r²SCAN+rVV10 gives PdTeY2 [Cmcm] (remark: metallic, and in good metals electrons carry most of the heat) a B/G of 2.30, a longitudinal wave speed cL of 4.17 km/s, a shear wave velocity of 2.19 km/s, a Debye velocity of 2.45 km/s, a characteristic Debye temperature Θ of 247 K and an amorphous limit of the lattice thermal conductivity of 0.55 W m-1 K-1.